{"compound": "bare NiAl(110) surface", "system": "surface Ni atom (bonded to 6 Al and 4 Ni, and to Hf of the adsorbate; 0.1 Å below the adsorbate-free surface's top heavy atom) beside intact adsorbed Hf(NMe2)4, coverage 1.08 per nm²", "method": "RPBE ΔSCF on r2SCAN+rVV10 geometries", "remark": "its lab check passed, but had no case like this", "Fermi-referenced Ni 2p3/2 XPS binding energy calibrated to a single measured peak [eV]": 853.00, "XPS chemical shift of Ni 2p3/2 from the substrate component [eV]": 0.13}
{"compound": "bare NiSi(010), in the setting Pnma, whose b is the shortest axis", "system": "surface Ni atom (bonded to 4 Si, and to O of the adsorbate; 0.1 Å above the adsorbate-free surface's top heavy atom) beside intact adsorbed CF3COOH, coverage 0.89 per nm²", "method": "PBEsol ΔSCF on r2SCAN+rVV10 geometries", "remark": "its lab check passed, but had no case like this; the thin slab distorts; the surface is metastable, as it has a lower form; its calibration, in a metal, may not carry over; at best metastable, as a reacted form is lower", "Fermi-referenced Ni 2p3/2 XPS binding energy calibrated to a single measured peak [eV]": 852.73}